{"compound": "BiSbTe3", "space_group": "P2/m, #10", "system": "Ca at the Bi position, an ordered alloy", "method": "DD-RSH-CAM", "distance from the Ca atom to its nearest neighbour, Te (charge -1) [Å]": 3.13, "displacement of the Ca atom from the lattice site (charge -1) [Å]": 0.11}